When Ba2Pt3CuSn4 (P-4m2) (at 0.5 GPa) is calculated with HSEsol, the D(E) averaged from about 0.2 eV below to about 0.2 eV above E$_F$ is 0.409 states/eV per atom.